Simulation summary

When VCo4NiS8 in R3m is calculated with r2SCAN, the splitting between the top valence band and the next same-spin band is 0.03 eV.
We ran r2SCAN+rVV10 on half-Heusler BiPdCe and found that its splitting between the top valence band and the next same-spin band is 0.00 eV.
We ran r2SCAN on MgCuNaF6 in P312 and found that its splitting between the top valence band and the next same-spin band is 0.00 eV.
We ran r2SCAN on Co2KSe3 in P21/m and found that its splitting between the top valence band and the next same-spin band is 0.03 eV.
When sodium trifluorocuprate (NaCuF3) in P21/c is calculated with r2SCAN, the splitting between the top valence band and the next same-spin band is 0.46 eV.
We ran r2SCAN+U on CoGeTeO6 in P-31c and found that its splitting between the top valence band and the next same-spin band is 0.00 eV.
When K3NpF8 in I4/mmm is calculated with r2SCAN, the splitting between the top valence band and the next same-spin band is 0.00 eV and the separation of the valence-band edges of the two spin channels is 1.65 eV.
When SnGd2S5 in Pbam is calculated with r2SCAN, the splitting between the top valence band and the next same-spin band is 0.16 eV.
We ran r2SCAN on TaRuZnO6 in P42nm and found that its splitting between the top valence band and the next same-spin band is 0.01 eV.
When Co5Mn3O16 in Cm is calculated with r2SCAN+U, the splitting between the top valence band and the next same-spin band is 0.04 eV.
We ran r2SCAN on V3Ca5O13 in P63/m and found that its splitting between the top valence band and the next same-spin band is 0.00 eV.
When EuCs2P2O7 in C2/c is calculated with r2SCAN, the splitting between the top valence band and the next same-spin band is 0.00 eV.
When Cu5Na2Si4O14 in P-1 is calculated with r2SCAN, the splitting between the top valence band and the next same-spin band is 0.01 eV.
When monoclinic CoBa2Si2O7 is calculated with r2SCAN+U, the splitting between the top valence band and the next same-spin band is 0.42 eV.
We ran r2SCAN+rVV10 on Cs3Er2PuS6 in C2/m and found that its splitting between the top valence band and the next same-spin band is 0.00 eV and its separation of the valence-band edges of the two spin channels is 1.43 eV.
When C28H30MnN6O8S2 in P-1 is calculated with r2SCAN+rVV10, the splitting between the top valence band and the next same-spin band is 0.19 eV and the separation of the valence-band edges of the two spin channels is 1.48 eV.
When CaCoAsO4F in C2/c is calculated with r2SCAN+U, the splitting between the top valence band and the next same-spin band is 0.00 eV.
We ran r2SCAN+rVV10 on MnRb2S2 in Ibam and found that its splitting between the top valence band and the next same-spin band is 0.00 eV.
When ZnCoO5P in P-1 is calculated with r2SCAN+U, the splitting between the top valence band and the next same-spin band is 0.01 eV.
We ran r2SCAN+rVV10 on UKSe3S in P21/m and found that its splitting between the top valence band and the next same-spin band is 0.00 eV.
We ran r2SCAN+U+rVV10 on VCs2Cl4F2 in C2/m and found that its splitting between the top valence band and the next same-spin band is 0.14 eV.
When Na2MnS2O8 in C2/c is calculated with r2SCAN+U, the splitting between the top valence band and the next same-spin band is 0.00 eV.
We ran r2SCAN+U on MoInO4 in C2/c and found that its splitting between the top valence band and the next same-spin band is 0.00 eV.
When PaNiKO4 in Imma is calculated with r2SCAN+U, the splitting between the top valence band and the next same-spin band is 0.00 eV.